Calculations on GePdTi in Pnma, No. 62 with revTPSS yield a density of electronic states g(E) within roughly 0.4 eV on either side of the Fermi level of 0.455 states/eV per atom. Calculations on HfN5Zr5 in C2/m, No. 12 with PBEsol yield a density of electronic states g(E) within roughly 0.4 eV on either side of the Fermi level of 0.372 states/eV per atom.